First-principles data

- Cu4Ba4TeSSe4 [P-1, triclinic]: PET-OMat-S+D3(BJ) (machine-learned potential) (remark: doubtful: the cell and its end members may not have kept one structure) mixing enthalpy with respect to C2/m Ba2Cu2SSe2 and C2/m Ba2Cu2TeSe2 12.98 meV/atom